Calculations on tetragonal CsP4F13 [I-4, no. 82] with DFT-PBEsol (remark: doubtful) yield a V/N of 17.9 Å3/atom.

With PET-OMat-S (machine-learned potential), we obtain for PbSnSSe [P4/mmm] (-1% uniaxial strain along [110]) a V/N of 27.3 Å3/atom.

With PET-OMat-S (machine-learned potential), we obtain for tetragonal Zn2Sb [P4/nmm, no. 129] a V/N of 19.8 Å3/atom.

Calculations on cubic Ba2ZrSnO6 [Fm-3m, no. 225] with DFT-PBEsol yield a V/N of 14.3 Å3/atom.